Calculated properties

Si₂GeC₂ (Cm) was studied in AM05 (remark: doubtful: it includes the strain energy of another functional's geometry), where its energy relative to the composition-weighted average of Ge₃C₂ and Si₃C₂ in their Imm2 forms equals -34.17 meV per atom.